Computed values

Y2Ni4AgGe3 (P-4m2) by DFT-r2SCAN => 4d-projected local density of states at the Fermi level per eV per yttrium atom 0.72, 3d-projected local density of states at the Fermi level per eV per nickel atom 0.67, 4d-projected local density of states at the Fermi level per eV per silver atom 0.11, 4s-projected local density of states at the Fermi level per eV per germanium atom 0.038, 4p-projected local density of states at the Fermi level per eV per germanium atom 0.48